{"compound": "dried non-crystalline SiO2 with strained, surface-exposed Si and free OH at an areal density of 1.4 nm⁻²", "system": "C atom (bonded to 3 H and O; C-O 1.48 Å) of intact adsorbed SiPh(OMe)3, surface coverage 0.69 nm⁻²", "method": "PBEsol ΔSCF on r2SCAN+rVV10 geometries", "remark": "its lab check passed, but had no case like this; one small patch, and a learned potential made the glass; the surface is metastable, as it has a lower form; at best metastable, as a reacted form is lower", "core-level C 1s binding energy (from the vacuum level of the adsorbate-free surface, calibrated to one measured line) [eV]": 292.85}
{"compound": "hydroxylated α-Al2O3(1-102), with 4.1 terminal OH and 4.1 bridging OH per nm²", "system": "C atom (bonded to 3 H and O) of intact adsorbed MeOH, coverage 0.82 per nm²", "method": "HSE06 ΔSCF on r2SCAN+rVV10 geometries", "core-level C 1s binding energy (from the vacuum level of the adsorbate-free surface, calibrated to one measured line) [eV]": 291.98}
{"compound": "a-HfO2 with F coverage of 6.7 nm⁻²", "system": "C atom (bonded to 2 H, O and C) of intact adsorbed EtOH, surface coverage 0.84 nm⁻²", "method": "PBEsol ΔSCF on r2SCAN+rVV10 geometries", "remark": "its lab check passed, but had no case like this; one small patch, and a learned potential made the glass; the surface is metastable, as it has a lower form; a bond of the surface opens", "core-level C 1s binding energy (from the vacuum level of the adsorbate-free surface, calibrated to one measured line) [eV]": 292.50}
{"compound": "bare cubic TaN(100), distorted", "system": "C atom (bonded to 2 C and 2 Co) of intact adsorbed dicobalt hexacarbonyl tert-butylacetylene, coverage 0.65 per nm²", "method": "PBEsol ΔSCF on r2SCAN+rVV10 geometries", "remark": "its lab check passed, but had no case like this; the thin slab distorts; the surface is metastable, as it has a lower form; a lower magnetic state wasn't used; partly dissociated, with a bond stretched by over 18%; the slab is probably too thin, so it may be 0.4 eV off", "core-level C 1s binding energy (from the Fermi level, calibrated to one measured line) [eV]": 283.85}